rhombohedral Ir₄Sb₃AsSe₄ [R3] | DFT-HSE06 (remark: doubtful: it includes the strain energy of another functional's geometry) | energy of mixing ΔE_mix (reference states: IrSbSe and IrAsSe, both in space group P213) 22.20 meV/atom